- gaseous Se(OH)(OtBu), name: (tert-butoxo)(hydroxo)selenium: G0W0@ωB97X-D3(BJ)//ωB97X-D3(BJ) vertical ionization energy from occupied level 7 (counted from the HOMO, degenerate levels as one) 13.3 eV, vertical ionization energy from occupied level 8 (counted from the HOMO, degenerate levels as one) 13.6 eV, vertical ionization energy from occupied level 9 (counted from the HOMO, degenerate levels as one) 14.3 eV, vertical ionization energy from occupied level 10 (counted from the HOMO, degenerate levels as one) 14.5 eV, vertical ionization energy from occupied level 11 (counted from the HOMO, degenerate levels as one) 15.6 eV, vertical ionization energy from occupied level 12 (counted from the HOMO, degenerate levels as one) 15.7 eV
- initial complex formed between Nb(CH3)3Cl2 and N2H4 in the gas phase before protolytic cleavage to Nb(NH2NH)(CH3)2Cl2 and CH4, 2S+1 = 1: ωB97M-V//ωB97X-D3(BJ) (remark: not checked against measurements) enthalpy at 298 K with respect to the infinitely separated reactants -62.0 kJ/mol
- Mo (Im-3m, cubic), random distribution of V on the Mo sublattice, c = 25.0/100 per lattice site: DFT (PBEsol) typical V–V nearest-neighbor distance 2.65 Å, typical nearest-neighbor distance from V to Mo 2.63 Å, typical Mo–Mo nearest-neighbor distance 2.65 Å
- clean anatase-TiO2(101) slab, Ti atom (in C9H21O3Ti; bonded to 3 O, and to 2 O of the surface) of the adsorbed product of the step Ti(OiPr)4 → Ti(OiPr)3* + OiPr*, areal coverage of 0.86 per square nanometer: HSE06 ΔSCF on r2SCAN+rVV10 geometries (remark: its lab check passed, but had no case like this; its calibration, in a metal, may not carry over; the product may have lower forms; less sure for a transition metal in a compound) binding energy Eb of the titanium 2p3/2 level with respect to the vacuum level of the surface without adsorbates (calibrated to one measured line) 463.60 eV
- wurtzite AlN (P63mc), Re on Al's site, net spin 1 μB at charge -1 and 0 μB at charge -2, in a metastable form at charge -1: DFT (r2SCAN) mass-weighted structural difference ΔQ = (Σ mi ΔR_i²)^½ between charge states -1 and -2 3.11 amu^½ Å, peak atomic displacement for the -1/-2 charge-state pair 0.20 Å
- F-43m phase of BAs with Zn-for-B substitution at 3.12% of the B positions (doping level 1.1×10²¹ cm⁻³), regularly spaced neutral dopants, constrained to the pristine r2SCAN cell, no SO coupling: TASK on r2SCAN geometries (remark: not checked against measurements) depth of the Fermi level below the VBM (pristine host, same hole density, compensating jellium) 0.440 eV
- gaseous IrF3(NH2), name: amidotrifluoroiridium: G0W0@ωB97X-D3(BJ)//ωB97X-D3(BJ) (remark: not checked against measurements) vertical ionization energy from occupied level 1 (counted from the HOMO, degenerate levels as one) 10.5 eV, vertical ionization energy from occupied level 2 (counted from the HOMO, degenerate levels as one) 10.8 eV, vertical ionization energy from occupied level 3 (counted from the HOMO, degenerate levels as one) 11.6 eV, vertical ionization energy from occupied level 4 (counted from the HOMO, degenerate levels as one) 11.8 eV, vertical ionization energy from occupied level 5 (counted from the HOMO, degenerate levels as one) 11.9 eV, vertical ionization energy from occupied level 6 (counted from the HOMO, degenerate levels as one) 13.4 eV
- a-InGaZnO (In:Ga:Zn = 2:1:2), Ga atom (bonded to 4 O; 3.44 Å from the defect) at an O vacancy holding one H (charge +1; as H on metal; the missing O was bonded to 2 In and 1 Zn; nearest metals In at 2.1 Å, Zn at 2.5 Å, Zn at 2.6 Å, In at 2.7 Å and Zn at 3.2 Å): DFT (r2SCAN) (remark: such values missed their lab check; a learned potential made the glass) ⁷¹Ga quadrupole coupling constant (C_Q) 14.5 MHz, electric field gradient asymmetry parameter 0.16